## aqueous Si-Br bond breaking on post-halogen-etch Si (Si(SiH3)3-Br cluster) with HF as the attacking species, 3 further explicit waters, etchant at 1 mol/L, associative path
ωB97M-V/C-PCM//B3LYP-D4 results
remark: this method missed its lab check; rough, as its top isn't a saddle
Gibbs energy barrier at 25 °C (largest rise from the reactants or any minimum reached first): 40.6 kJ/mol
log10 of the Eyring rate per bond in s⁻¹ (25 °C, 1 mol/L of etchant): 5.7